Formula & Case & Method & Remark & Result \\
\hline
PtSe$_2$ monolayer on a polar CuBiP$_2$S$_6$ monolayer & √3×√3-on-1×1 stacking rotated by 30°, strain put on the polar layer, its polarization switched from pointing away from PtSe$_2$ to pointing toward it & optB86b-vdW & not checked against measurements & variation of the out-of-plane electrostatic potential step Δφ (upper vacuum minus lower vacuum) 0.622 V; change in the average electrostatic potential at the PtSe$_2$ atoms relative to that at the polar-layer atoms 0.387 V \\
1L-SnSe$_2$ on polar 1L-In$_2$Te$_3$ (α-In$_2$Se$_3$ type) & (toward SnSe$_2$) minus (away from SnSe$_2$) polarization, 2×2 on √3×√3 rotated by 30°, polar layer strained to fit & optB86b-vdW & not checked against measurements; rough, as the gap is nearly or fully closed & variation of the out-of-plane electrostatic potential step Δφ (upper vacuum minus lower vacuum) 1.285 V; change in the average electrostatic potential at the SnSe$_2$ atoms relative to that at the polar-layer atoms 0.486 V \\